r2SCAN+rVV10 gives the band of the O-H stretch of hydrogen-bonded OH bonded to Si (the higher in wavenumber of 2 such; one mode per cell) at the reacting site after the step Hf-O-H* + ZnEt2 → Hf-O-ZnEt* + C2H6 (earlier: HfCl4 binds at O-H and loses Cl as HCl, then H2O replaces the grafted group's Cl with OH, releasing HCl (three times)) on Q³ α-cristobalite SiO₂(101) surface (4.9 SiOH nm⁻²) (in-plane cell area of 1.6 nm²) (remark: the product may have lower forms) a mean length of the bonds involved in the stretch of 0.977 Å, a Cartesian force constant of the bonded pair projected onto the bond axis of 42.7 eV/Å² and a d(H···O) of 1.93 Å.

DFT-PBEsol gives the band of the O-H stretch of hydrogen-bonded OH bonded to Ga and In (one mode per cell) at the reacting site after the step O-SiH3* + H2O → O-SiH2(OH)* + H2 (earlier: SiH3(NiPr2) binds at O-H and loses NiPr2 as HNiPr2) on amorphous InGaZnO₄ surface model (OH coverage = 6.9 nm⁻²) (in-plane cell area of 1.2 nm²) (remark: one small patch, and a learned potential made the glass; the product may have lower forms) a mean length of the bonds involved in the stretch of 1.013 Å.

r2SCAN+rVV10 gives the band of the antisymmetric N-C stretch of CH3 bonded to N (mixed with the rock of CH3 bonded to N; the lower in wavenumber of 2 such; one mode per cell) at the reacting site after the step Hf(NMe2)4 → Hf(NMe2)3* + NMe2* on p(2×2) buckled-dimer reconstruction of clean Ge(100) (in-plane cell area of 1.3 nm²) (remark: the product may have lower forms) a mean length of the bonds involved in the stretch of 1.474 Å, a Cartesian force constant of the bonded pair projected onto the bond axis of 17.7 eV/Å² and a band composition (share of the assigned motion) of 55 %.

r2SCAN+rVV10 predicts that the band of the Mo-O stretch of O bonded to C and three Mo (mixed with the skeletal bend at Mo bonded to 10 Mo and O; the lower in wavenumber of 2 such; one mode per cell) at the reacting site before the step OMe* → H2C=O* + H* (earlier: OMe is adsorbed alone) on clean (110) surface of molybdenum (in-plane cell area of 1.1 nm²) has a mean length of the bonds involved in the stretch of 2.209 Å, a Cartesian force constant of the bonded pair projected onto the bond axis of 4.3 eV/Å² and a band composition (share of the assigned motion) of 48 %.

r2SCAN+rVV10 gives the band of the symmetric B-H stretch of BH2 bonded to two Si (one mode per cell) at the reacting site after the step BH3(g) → BH2* + H* (at neighbouring atoms of two dimers in one row (bare Si and bare Si)) on otherwise H-covered Si(001)-2×1 (2.4 nm² cell) (remark: the product may have lower forms) a mean length of the bonds involved in the stretch of 1.197 Å and a Cartesian force constant of the bonded pair projected onto the bond axis of 21.5 eV/Å².

DFT-PBEsol gives the band of the antisymmetric N-H stretch of NH2 bonded to Hf and Si (one mode per cell) at the reacting site after the step N-Hf(NH2)(NMe2)2* + NH3 → N-Hf(NH2)2(NMe2)* + HNMe2 (earlier: Hf(NMe2)4 binds at N-H and loses NMe2 as HNMe2, then NH3 replaces the grafted group's NMe2 with NH2, releasing HNMe2) on β-Si₃N₄(0001) surface terminated with 6.0 NH₂ and 6.0 NH per nm² (in-plane cell area of 1.5 nm²) (remark: another conformer than in r2SCAN+rVV10; the product may have lower forms) a mean length of the bonds involved in the stretch of 1.026 Å.